Calculated properties

Compound, Case, Theory, Remark, "Core-level O 1s binding energy (from the vacuum level of the adsorbate-free surface, calibrated to one measured line) [eV]", Core-level O 1s binding-energy shift (relative to the substrate's own line) [eV]
surface-hydroxylated m-HfO2(-111) (2.3 OH_t and 2.3 OH_br per nm²), "surface O atom (bonded to 3 Hf, and to Hf of the adsorbate; 1.1 Å below the adsorbate-free surface's top heavy atom) beside the adsorbed product of the step O-Hf(C5H5)(NMe2)2* + O → O-Hf(C5H5)(NMe2)(NMeCH2)* + OH (earlier: HfCp(NMe2)3 binds at O-H and loses NMe2 as HNMe2), 0.76 nm⁻² coverage", HSE06 ΔSCF on r2SCAN+rVV10 geometries, "its lab check passed, but had no case like this; the product may have lower forms", 535.10, -0.10
"hydroxylated α-cristobalite SiO2(101) (single silanols, 4.9 OH/nm²)", "O atom (in C4H10GaO3; bonded to 2 O) of the adsorbed product of the step O-GaEt2* + O3 → O-GaEt(OOOEt)* (earlier: GaEt3 binds at O-H and loses Et as C2H6), 0.61 nm⁻² coverage", PBEsol ΔSCF on r2SCAN+rVV10 geometries, "its lab check passed, but had no case like this; the product may have lower forms; less sure, as electrons probably drifted into a level that the hole pulls down", 539.94, 2.00